Simulation summary

Crystal	Space group	Theory	Nearest neighbours (Cu–Cu) [Å]	Nearest neighbours (Sr–Cu) [Å]
SrCu	R-3m	r2SCAN+rVV10	2.47	3.17